Calculations on BaSrLa$_4$Ca$_2$O$_{10}$ in I422 with SevenNet-l3i5+D3(BJ) (machine-learned potential) yield a cell volume per atom of 16.3 Å^3/atom.
With GFN1-xTB (tight binding), we obtain for SnGe$_3$ in R-3m a cell volume per atom of 26.3 Å^3/atom.